We ran transition-state theory on optB88-vdW//r2SCAN+rVV10 on the reaction HfCp(NMe2)3 → Hf(C5H5)(NMe2)2* + NMe2* (opening one of the surface's Si-O bonds; HfCp(NMe2)3 = (cyclopentadienyl)tris(dimethylamido)hafnium) on dried a-SiO2 with strained, exposed Si sites and 1.4 free OH/nm² (1.45 nm² cell, gas at 10 Pa) (remark: r2SCAN+rVV10 missed its lab check on sticking probabilities; a lower path may exist; an unconfirmed saddle; one patch of a glass that a learned potential made; the adsorbed molecule has a nearly broken bond; the slab has a lower form; with estimated vibrations) and found that its log10 of the site-normalised net rate (s⁻¹) at 150 °C, parallel reactions not considered is 2.6, its log10 of the site-normalised net rate (s⁻¹) at 250 °C, parallel reactions not considered is 4.1, its log10 of the site-normalised net rate (s⁻¹) at 350 °C, parallel reactions not considered is 4.0 and its log10 of the site-normalised net rate (s⁻¹) at 450 °C, parallel reactions not considered is 4.0. When the reaction [C4H10O3Si]H* + MoO2Cl2 → [C4H10O3Si]MoO2Cl* + HCl at a full inhibitor layer of butyltrihydroxysilane (bound by Si(nBu)(OH)3 + NH2* → SiC4H11O3* + NH3; 3.4 per nm²) on a-Si3N4 with 4.3 NH2/nm² and 4.3 NH/nm² (1.16 nm² cell, gas at 10 Pa) is calculated with transition-state theory on optB88-vdW//r2SCAN+rVV10 (remark: not checked against measurements; an unconfirmed saddle; its edge-sharing tetrahedra may be unusually reactive; one patch of a glass that a learned potential made; the separated products may be too high; the slab has a lower form; with estimated vibrations), the log10 of the site-normalised net rate (s⁻¹) at 250 °C, parallel reactions not considered is -0.7, the log10 of the site-normalised net rate (s⁻¹) at 400 °C, parallel reactions not considered is -0.8 and the log10 of the site-normalised net rate (s⁻¹) at 550 °C, parallel reactions not considered is -0.7.